At the r²SCAN+rVV10 level, triclinic C₁₇H₈AgF₃N₂O₃S (#2) shows a mean F Bader volume of 14.8 Å^3.
According to DFT (r2SCAN), tetragonal Mg₄Pd₅Au (#123) has a mean Mg Bader volume of 5.5 Å^3, a mean Pd Bader volume of 23.4 Å^3 and a mean Au Bader volume of 18.7 Å^3.
At the DFT (r2SCAN) level, rhombohedral Zr₂FeZn₃ (#166) shows a mean Zr Bader volume of 16.4 Å^3, a mean Fe Bader volume of 16.5 Å^3 and a mean Zn Bader volume of 16.1 Å^3.
According to r²SCAN+U+rVV10, monoclinic RbCuMoCl₆ (#5) has a mean Rb Bader volume of 28.4 Å^3, a mean Cu Bader volume of 10.6 Å^3, a mean Mo Bader volume of 14.0 Å^3 and a mean Cl Bader volume of 29.9 Å^3.
At the DFT (r2SCAN) level, tetragonal CrRh₁₂Ir₃ (#123) shows a mean Cr Bader volume of 9.7 Å^3, a mean Rh Bader volume of 13.7 Å^3 and a mean Ir Bader volume of 15.3 Å^3.
At the DFT (r2SCAN) level, PtZnGe (P4/nmm) shows a mean Pt Bader volume of 20.2 Å^3, a mean Zn Bader volume of 12.2 Å^3 and a mean Ge Bader volume of 14.5 Å^3.
According to DFT (r2SCAN), hexagonal SrCu₂Ga (#194) has a mean Sr Bader volume of 21.5 Å^3, a mean Cu Bader volume of 19.3 Å^3 and a mean Ga Bader volume of 22.8 Å^3.
At the DFT (r2SCAN) level, cubic LaScMg₄ (#216) shows a mean La Bader volume of 30.8 Å^3, a mean Sc Bader volume of 20.6 Å^3 and a mean Mg Bader volume of 20.7 Å^3.
According to r²SCAN+rVV10, GaSiSe3 (C2/m) has a mean Ga Bader volume of 14.8 Å^3, a mean Si Bader volume of 8.8 Å^3 and a mean Se Bader volume of 32.9 Å^3.
At the DFT (r2SCAN) level, hexagonal Sc₆NiP₂ (#189) shows a mean Sc Bader volume of 13.2 Å^3, a mean Ni Bader volume of 31.4 Å^3 and a mean P Bader volume of 29.6 Å^3.
At the r²SCAN+rVV10 level, tetragonal RbLi₂NbS₄ (#121) shows a mean Rb Bader volume of 25.6 Å^3, a mean Li Bader volume of 4.3 Å^3, a mean Nb Bader volume of 14.1 Å^3 and a mean S Bader volume of 36.5 Å^3.
At the r²SCAN+U level, rhombohedral Tl₂InNpI₆ (#146) shows a mean Tl Bader volume of 35.3 Å^3, a mean In Bader volume of 33.2 Å^3, a mean Np Bader volume of 23.9 Å^3 and a mean I Bader volume of 54.2 Å^3.
According to DFT (r2SCAN), Ta2BP (P63/mmc) has a mean Ta Bader volume of 12.6 Å^3, a mean B Bader volume of 12.4 Å^3 and a mean P Bader volume of 18.3 Å^3.
According to DFT (r2SCAN), monoclinic Cr₃S₄ has a mean Cr Bader volume of 9.8 Å^3 and a mean S Bader volume of 21.9 Å^3.
At the DFT (r2SCAN) level, monoclinic La₂Ta₃Si₄ (#14) shows a mean La Bader volume of 20.3 Å^3, a mean Ta Bader volume of 17.2 Å^3 and a mean Si Bader volume of 20.2 Å^3.
At the DFT (r2SCAN) level, orthorhombic TiV₂Sn (#40) shows a mean Ti Bader volume of 12.2 Å^3, a mean V Bader volume of 14.5 Å^3 and a mean Sn Bader volume of 24.9 Å^3.
At the r²SCAN+rVV10 level, monoclinic LiRaBiSe₃ (#11) shows a mean Li Bader volume of 3.6 Å^3, a mean Ra Bader volume of 32.1 Å^3, a mean Bi Bader volume of 23.8 Å^3 and a mean Se Bader volume of 38.2 Å^3.
According to DFT (r2SCAN), trigonal SrVSbO₆ (#163) has a mean Sr Bader volume of 17.7 Å^3, a mean V Bader volume of 6.2 Å^3, a mean Sb Bader volume of 9.0 Å^3 and a mean O Bader volume of 15.0 Å^3.
At the DFT (r2SCAN) level, orthorhombic Cu₂Zn (#63) shows a mean Cu Bader volume of 12.1 Å^3 and a mean Zn Bader volume of 11.9 Å^3.
At the r²SCAN+rVV10 level, K5AuO2At2 (Pbam) shows a mean K Bader volume of 20.7 Å^3, a mean Au Bader volume of 30.9 Å^3, a mean O Bader volume of 18.2 Å^3 and a mean At Bader volume of 54.4 Å^3.
At the r²SCAN+rVV10 level, Ba2SnSb2 (Cmc21) shows a mean Ba Bader volume of 30.1 Å^3, a mean Sn Bader volume of 34.1 Å^3 and a mean Sb Bader volume of 47.6 Å^3.
At the r²SCAN+rVV10 level, triclinic Rb₄MnAs₂S₈ (#2) shows a mean Rb Bader volume of 28.0 Å^3, a mean Mn Bader volume of 12.2 Å^3, a mean As Bader volume of 13.9 Å^3 and a mean S Bader volume of 33.4 Å^3.
According to r²SCAN+U, tetragonal Mg₆MnCrO₈ (#123) has a mean Mg Bader volume of 4.6 Å^3, a mean Mn Bader volume of 8.9 Å^3, a mean Cr Bader volume of 9.1 Å^3 and a mean O Bader volume of 13.8 Å^3.
At the r²SCAN+U level, trigonal HgCrMoF₆ (#163) shows a mean Hg Bader volume of 49.3 Å^3, a mean Cr Bader volume of 7.7 Å^3, a mean Mo Bader volume of 13.7 Å^3 and a mean F Bader volume of 15.9 Å^3.
At the DFT (r2SCAN) level, tetragonal LaYRh₂ (#123) shows a mean La Bader volume of 20.6 Å^3, a mean Y Bader volume of 14.7 Å^3 and a mean Rh Bader volume of 25.1 Å^3.
According to DFT (r2SCAN), orthorhombic Ru₅RhAl₆ (#65) has a mean Ru Bader volume of 21.6 Å^3, a mean Rh Bader volume of 21.0 Å^3 and a mean Al Bader volume of 4.9 Å^3.
According to DFT (r2SCAN), hexagonal Zr₂Co₄P₃ (#189) has a mean Zr Bader volume of 12.4 Å^3, a mean Co Bader volume of 11.2 Å^3 and a mean P Bader volume of 14.9 Å^3.
At the DFT (r2SCAN) level, Rb2NaInF6 (Fm-3m) shows a mean Rb Bader volume of 24.7 Å^3, a mean Na Bader volume of 7.7 Å^3, a mean In Bader volume of 10.8 Å^3 and a mean F Bader volume of 15.7 Å^3.
According to DFT (r2SCAN), Y3PdSn2 (Pnma) has a mean Y Bader volume of 18.4 Å^3, a mean Pd Bader volume of 26.1 Å^3 and a mean Sn Bader volume of 38.6 Å^3.
At the DFT (r2SCAN) level, fluorite CaF₂ shows a mean Ca Bader volume of 11.3 Å^3 and a mean F Bader volume of 14.5 Å^3.
According to DFT (r2SCAN), NaInGe2O6 (C2/c) has a mean Na Bader volume of 8.5 Å^3, a mean In Bader volume of 11.5 Å^3, a mean Ge Bader volume of 7.7 Å^3 and a mean O Bader volume of 15.1 Å^3.
According to DFT (r2SCAN), AgCoIO6 (C2) has a mean Ag Bader volume of 15.6 Å^3, a mean Co Bader volume of 7.0 Å^3, a mean I Bader volume of 8.9 Å^3 and a mean O Bader volume of 12.3 Å^3.